Computed values

## a-In-Zn-O (cation ratio In:Zn = 1:3), O atom (bonded to 1 In and 4 Zn; to 1 In and 3 Zn without the defect; 3.36 Å from the defect) at an O vacancy (charge +2; the missing O was bonded to 2 In and 2 Zn; nearest metals In at 1.6 Å, Zn at 2.8 Å, In at 2.8 Å, Zn at 3.2 Å and Zn at 3.2 Å)
r2SCAN meta-GGA results
remark: not checked against measurements; a learned potential made the glass; includes a lasting rearrangement of the glass; without the cell's charged background, about 0.2 eV higher per unit of positive charge; with the core hole its sign may differ
O 1s BE shift (initial state only) vs. mean O BE of the defect-free film: 0.48 eV
ΔEB(O 1s, initial state) with respect to the same site in the defect-free cell: 0.17 eV

## H3SiNMe2 adsorbed on the clean Ta(110) surface, molecular adsorbate, areal density 0.81 nm⁻²
vdW-DF2 results
remark: at best metastable, as a reacted form is lower in r2SCAN+rVV10
min. d(Si–Ta), adsorbate Si to surface Ta: 2.69 angstrom

## dissociation of adsorbed Ir(CH3C(O)CC(CH3)O)(acac) into Ir(acac)* and CH3C(O)CC(CH3)O* on Ir(211), acac: acetylacetonate
rev-vdW-DF2 results
remark: this method missed its lab check
forward barrier Ea,fwd, referenced to the adsorbed reactant: 0.82 eV

## clean GaAs (110), reaction N (adatom) + As (top layer) → N (top layer) + As (adatom) (an adatom's exchange into the top layer), A = 1.35 nm² per surface cell
HSE06-D3(BJ)//r²SCAN+rVV10 results
remark: not checked against measurements
activation barrier from an intermediate: 1.47 eV
reverse activation barrier Ea(rev): 1.57 eV

## gas-phase dissociation AlPhCl → AlCl + Ph
ωB97M-V//ωB97X-D3(BJ) results
remark: not checked against measurements
bond cleavage energy at 0 K: 1.74 eV

## Si0.75Ge0.25(001)/SiO2 interface with Si0.75Ge0.25 pseudomorphically strained to Si, Si dangling bond (backed by two Si and one Ge, a model of the Pb1 centre) near the interface, 1.0 Å into the Si0.75Ge0.25 from interface 1, total charge 0, reaction: Si-H + H′2 → Si-H′ + HH′
RPBE results
remark: one path at one site in one model; the same calculation in HSE06 missed its lab check
IS energy vs. isolated neutral passivated site + H2(g): 0.43 eV
transition-state energy relative to the isolated neutral passivated site and gas-phase H2: 2.86 eV
E_final − [E(isolated neutral passivated site) + E(H2, gas)]: 0.15 eV

## the gas-phase dissociative ionization e⁻ + TeBr2 → TeBr + Br⁺ + 2 e⁻
ωB97M-V//ωB97X-D3(BJ) results
remark: not checked against measurements
0 K thermochemical threshold energy: 13.64 eV

## cubic Al3Sc in Pm-3m, chemical (antisite) disorder, chemical long-range order 0.49 on a scale from 0 for random to 1 for ordered
DFT (PBEsol) results
RMS atomic displacement from lattice sites: 0.12 angstrom
largest principal strain against the perfect crystal at equal volume (in any cell, uncertain by up to 2 points): 0.8 %

## InCp adsorbed on fluorinated bixbyite In2O3(111), with 10.1 F per nm², coverage 0.56 per nm², intact
r²SCAN+rVV10 results
remark: one of several forms of this termination; a bond of the surface opens
surface deformation energy: 2.30 eV
E(adsorbate in adsorbed geometry) − E(relaxed free adsorbate): 0.55 eV
adsorbate-surface interaction energy E_int at the adsorbed geometry: -4.39 eV
nonlocal correlation contribution to the adsorption energy (dispersion): -0.32 eV

## the gas-phase dissociative electron attachment e⁻ + MgMe(OH) → Mg(OH) + CH3⁻
CCSD(T)//ωB97X-D3(BJ) results
remark: not checked against measurements
0 K thermochemical threshold energy: 2.69 eV

## low quartz (SiO2), S_O-Ga_Si complex, charge -1, atom: S with 1 Si at 2.04 Å and 1 Ga at 2.20 Å, part of the defect
PBEsol ΔSCF on r²SCAN geometries results
remark: such values missed their lab check, which had only other elements
S 2p binding energy minus that of sulfur substituting for oxygen in charge state 0: -1.45 eV

## gas-phase reaction B(OSiMe3)3 → B(OSiMe3)2 + OSiMe3
a collision-limit estimate on ωB97M-V//PBE0-D3(BJ) results
remark: not checked against measurements
upper bound on log10(k∞/s⁻¹) at 200 °C: -48.3
upper bound on log10(k∞/s⁻¹) at 300 °C: -36.1
upper bound on log10(k∞/s⁻¹) at 400 °C: -27.4